First-principles data

ScRuSb (I4/mmm) was studied in PBEsol, where its total magnetic moment per atom equals 0.00 Bohr magnetons per atom. Within PBEsol, BaSn3Sb4 (Pm-3m) is found to have a total magnetic moment per atom of 0.00 Bohr magnetons per atom. Within r2SCAN, MgZn (Fd-3m) is found to have a total magnetic moment per atom of 0.00 Bohr magnetons per atom. Within r2SCAN, KCuTe2 (P4/nmm) is found to have a total magnetic moment per atom of 0.00 Bohr magnetons per atom. Within r2SCAN, Ag3AuS2 (I4132) is found to have a total magnetic moment per atom of 0.00 Bohr magnetons per atom. Cd4Tl3 (R-3m) was studied in r2SCAN, where its total magnetic moment per atom equals 0.00 Bohr magnetons per atom. lanthanum polyphosphate (LaP3O9) (C2/c) was studied in r2SCAN, where its total magnetic moment per atom equals 0.00 Bohr magnetons per atom. Li4C2H3 (P-6m2) was studied in r2SCAN, where its total magnetic moment per atom equals 0.00 Bohr magnetons per atom. thorium nitride iodide (ThNI) (P4/nmm) was studied in HSE06+D3, where its total magnetic moment per atom equals 0.00 Bohr magnetons per atom. Within r2SCANh, Zn2Mo3O8 (P63mc) is found to have a total magnetic moment per atom of 0.00 Bohr magnetons per atom. Within HSE06, TlYO2 (P63/mmc) is found to have a total magnetic moment per atom of 0.00 Bohr magnetons per atom. PdBi2 (I4/mcm) was studied in r2SCAN+rVV10, where its total magnetic moment per atom equals 0.00 Bohr magnetons per atom.